r2SCAN gives the Si-vacancy pair (SiSb–VSb) in cubic gallium(III) antimonide (q = 0) a Bader charge of Ga (one atom 4.4 Å from the defect's centre) of 0.27 e, a Bader charge of Sb (one atom 4.8 Å from the defect's centre) of -0.32 e, a Bader charge of Sb (one atom 4.9 Å from the defect's centre) of -0.32 e, a Bader charge of Sb (one atom 5.5 Å from the defect's centre) of -0.29 e, a Bader charge of Sb (one atom 5.6 Å from the defect's centre) of -0.31 e and a Bader charge of Sb (mean over 2 atoms 5.7 Å from the defect's centre) of -0.32 e.
HSE06 (partly with r²SCAN force constants) + T-matrix and Boltzmann transport predicts that a Zn interstitial (Zn_i) in zinc-blende gallium(III) arsenide (F-43m, cubic) (1 × 10²⁰ cm⁻³ defects in the +1 charge state, 1 unpaired electron each, excluding scattering by free carriers) (remark: the same calculation in r2SCAN missed its lab check on dopants that give free carriers; the defect's scattering is probably a little low; leaves out scattering by the defect's spin or reorientation; from a small supercell, whose images affect the defect strongly) has a lattice thermal conductivity at 300 K (with only the defect's force-constant change, as if it had no mass) of 33.0 W/(m K).